Calculated properties

According to RPBE//r2SCAN+rVV10, the etch step (*O)2SiF2 + HF(g) + HF(g) → (*O)SiF3 + *OH + HF(g) (HF breaking the Si-O back bond, with a second HF as the proton's relay; once the site has reacted with 1 HF) on F/α-cristobalite SiO2(101) at a coverage of 4.9 nm⁻² (lateral cell size: 1.63 nm²) (remark: not checked against measurements) has a co-adsorption energy of both molecules before reaction (negative if bound) of -0.13 eV, a reaction energy (from the separated reactants to the separated products) of 0.14 eV, a reaction energy (from the separated reactants to the separated products, at the best site found) of -0.29 eV and a reaction energy (from the separated reactants to the adsorbed products, before desorption) of 0.13 eV.